Calculated properties

Pt substituting for W in SrWO4 (C2/c) (1 in 4) was studied in AM05, where its M_tot per cell equals 1.96 μ_B and its maximum site-projected spin moment equals 0.617 μ_B.